First-principles data

Si on C's site near the interface of nitrided SiO2 on the polar faces of 4H-SiC, 0.7 Å into the 4H-SiC from interface 1, the Si face, (0001), of 4H-SiC against nitrided SiO2, at a site bonded to 4 Si | DFT-HSE06 (remark: one site in one model) | net spin magnetic moment in charge state 0 0.00 μ_B | nearest-neighbour distance of the Si atom (Si–C), q = 0 1.892 angstrom | q<sub>IAO</sub>(Si), charge state 0 0.78 e
OH-terminated α-cristobalite SiO<sub>2</sub>(101) with 4.9 OH nm⁻² as single silanols, reaction O-SiH3* + MeOH → O-SiH2(OMe)* + H2 (co-reactant's ligand exchange; following O-H* + SiH3(NiPr2) → O-SiH3* + HNiPr2; the grafted Si is bonded to one O of the surface), simulation box cross-sectional area: 1.63 nm2 | RPBE//r2SCAN+rVV10 (remark: not checked against measurements) | E(pre-reaction complex) − E(surface) − E(gas-phase reactant) -0.26 eV | ΔE<sub>rxn</sub> (separated reactants → separated products) -0.83 eV | energy of the adsorbed products relative to the separated reactants, prior to desorption -0.85 eV | energy of desorption of the volatile reaction product 0.02 eV
Al substituting for Ru at the coincidence interface of RuAl(110) with N-terminated TiN(111), one antisite atom per 1.64 nm², matched at 13:21 surface cells, rotated by 11.3°, TiN strained by 1.7% and -1.2% | DFT-PBEsol (remark: the same calculation in r2SCAN missed its lab check; an idealized interface, with no sites tried inside the TiN) | Rice–Wang ΔW<sub>sep</sub> per antisite atom, antisite on the TiN fracture surface (negative = embrittling) -0.68 eV
a-InGaZnO<sub>4</sub> with OH coverage of 6.9 nm⁻², Ti atom (in Cl2HOTi; bonded to O and 2 Cl, and to 2 O of the surface) of the adsorbed product of the step O-TiCl3* + H2O → O-TiCl2(OH)* + HCl (earlier: TiCl4 binds at O-H and loses Cl as HCl), at a coverage of 0.86/nm² | HSE06 ΔSCF on r2SCAN+rVV10 geometries (remark: its lab check passed, but had no case like this; one small patch, and a learned potential made the glass; the surface is metastable, as it has a lower form; its calibration, in a metal, may not carry over; the product may have lower forms; less sure, as electrons probably drifted into a level that the hole pulls down; less sure for a transition metal in a compound) | BE(Ti 2p3/2) relative to E<sub>vac</sub> of the surface prior to adsorption (single-line experimental calibration) 462.95 eV
bixbyite indium oxide (Ia-3, #206), defect pair of a Ti dopant on an In site and a N dopant on an O site, most stable configuration of each charge state | DD-r2SCAN (remark: not checked against measurements) | V<sub>rel</sub> (q = 0) -6.1 Å³ | lowest (most negative or least positive) strain derivative of the formation energy among defect orientations, (001) biaxial tension, q = 0 61 meV/% | upper bound over defect orientations of the formation energy change per unit tensile biaxial strain in the (001) plane, defect charge 0 76 meV/% | minimum ∂E<sub>form</sub>/∂ε over orientations, uniaxial tension along [110] with lateral relaxation, charge state 0 18 meV/% | highest slope of formation energy vs. tensile strain among defect orientations, uniaxial stress along [110], charge 0 30 meV/%
amorphous SiOCN with 11% H (modelled as Si40O40N18C10H14), reaction Si-O + HBr → Si-Br + H-O of one molecule with one Si-O bond, at one 1.67 Å bond picked for a low product, with the attacked Si bonded to 3 O and 1 C, and the leaving O to 2 Si at an angle of 153° to the bond, at the transition state | r2SCAN+rVV10 (remark: the glass is a bond-switching model) | Si···O separation of the attacked centre and the leaving atom 2.09 angstrom | d(Si–Br) between the attacked atom and the Br from the molecule 3.13 angstrom | Br(molecule)–H(transferred) distance 1.89 angstrom | distance between the leaving O and the transferred H 1.05 angstrom
aluminum (Fm-3m, #225), random substitution of aluminum by tin, 25.0 defects per 100 lattice sites, static lattice, directionally averaged | LDA + Kubo-Greenwood on PBEsol geometries (remark: the lattice partly rebuilt itself on relaxing; a cell changed shape, which a film might not allow) | ρ<sub>0</sub> 18.0 μΩ cm | residual electrical resistivity normalized by defect concentration 0.72 μΩ cm per % of sites
a C vacancy near the interface of Al2O3 on 4H-SiC(0001), 4.0 Å into the 4H-SiC from interface 1, the Si face, (0001), of 4H-SiC against Al2O3, at a site bonded to 4 Si | DFT-HSE06 (remark: one site in one model; shallow levels aren't counted) | equilibrium defect charge at E<sub>F</sub> − E<sub>V</sub> = 0, referenced to the 4H-SiC valence band 2 e | most stable charge state when E<sub>F</sub> lies at the CBM of 4H-SiC -2 e
amorphous multicomponent oxide with In, Ga and Zn cations in a mole ratio of 1:2:1, O atom (bonded to 2 Ga and 1 Zn; 2.78 Å from the defect) at an O vacancy holding one H (charge +1; as H on metal; the missing O was bonded to 1 In and 2 Ga; nearest metals Ga at 1.7 Å, In at 2.7 Å, Ga at 2.9 Å, Ga at 3.0 Å and Zn at 3.1 Å) | DFT-r2SCAN (remark: such values missed their lab check; a learned potential made the glass) | ¹⁷O quadrupolar coupling constant C_Q 4.04 MHz | η<sub>Q</sub> 0.33
the reaction Cu(dmap)2* → Cu(CH3N(CH3)CH2CH(CH2)O)(dmap)* + H* on Al-terminated θ-CuAl2(001) precovered with 5.5 C2H5 per nm², 1.83 nm² cell, dmap: 1-dimethylamino-2-propoxide | harmonic transition-state theory on rev-vdW-DF2 (remark: this method missed its lab check on clean surfaces' barriers; the surface itself rearranges; the layer rearranges into a higher form than its reference, and a lower one may exist; may be too fast, as any rise to the separated fragments isn't counted) | log10 of the probability of reaction per impinging gas molecule at 300 °C, provided the layer does not block it -11.8
one Cd atom on free-standing monolayer GaSe with one Se vacancy in the upper face | r2SCAN+rVV10 (remark: not checked against measurements) | permeation barrier through the sheet from the upper side, relative to the adsorption site where the atom lands 1.58 eV | through-layer migration barrier for an atom landing on the lower face, relative to its landing site 1.42 eV
zinc-blende SiGe (F-43m), Cr on Si's site, an ordered alloy, charge -1, spin 3/2, about C3v symmetry, nucleus: Ge with 3 Si at 2.36 to 2.37 Å and 1 Cr at 2.45 Å, 2.45 Å from the atom with the most spin | DFT-HSE06 (remark: may be spin-contaminated; the isotropic part lacks core polarization) | ⁷³Ge principal hyperfine coupling constant of smallest magnitude 14.0 MHz | ⁷³Ge principal hyperfine coupling constant of intermediate magnitude 14.0 MHz | largest-magnitude principal value of the ⁷³Ge hyperfine tensor 14.9 MHz
adsorbate-free CoSi<sub>2</sub>(111) cut to expose an intact Si-Co-Si sandwich layer, surface Si atom (bonded to 3 Co and 3 Si, and to Cl and Mo of the adsorbate; 0.2 Å below the adsorbate-free surface's top heavy atom) beside intact adsorbed MoCl5, at a coverage of 0.91/nm² | PBEsol ΔSCF on r2SCAN+rVV10 geometries (remark: its lab check passed, but had no case like this; at best metastable, as a reacted form is lower) | binding energy of the Si 2p3/2 photoemission line (zero at the Fermi level, calibrated using one measured line) 99.49 eV | ΔBE(Si 2p3/2) vs. the substrate peak -0.09 eV
uncoated hexagonal La<sub>2</sub>O<sub>3</sub> (0001), ordered monolayer of the thiol C18H38S (R-SH → RS* + H*, R = octadecyl, H* on a surface anion), 3.74 molecules per square nanometre, with 2 in the computational cell | BEEF-vdW on rev-vdW-DF2 geometries (remark: this kind of calculation missed its lab check; such changes were mostly too negative; includes a rearrangement of the surface) | coating-induced vacuum level shift without band bending -0.36 eV
gaseous Ca(allyl)2, name: bis(allyl)calcium | G0W0@ωB97X-D3(BJ)//ωB97X-D3(BJ) (remark: not checked against measurements) | negative of the energy of occupied level 8 relative to vacuum, counted from the highest, degenerate levels grouped 18.2 eV | negative of the energy of occupied level 9 relative to vacuum, counted from the highest, degenerate levels grouped 21.2 eV | negative of the energy of occupied level 10 relative to vacuum, counted from the highest, degenerate levels grouped 24.7 eV
single Br atom on free-standing monolayer 1H-WS<sub>2</sub> with two S vacancies, one per face, as close together as possible | transition-state theory on rev-vdW-DF2 on r2SCAN+rVV10 geometries (remark: not checked against measurements; bonds of the sheet break open; new bonds form within the sheet; an electronic state is unsure; the atom probably desorbs more easily than it passes; rough, by a factor of ten or more; no tunnelling) | base-10 logarithm of the through-sheet barrier-crossing rate in s⁻¹ (from the landing position, 25 °C) -67.6 | base-10 logarithm of the through-sheet barrier-crossing rate in s⁻¹ (from the landing position, 400 °C) -23.0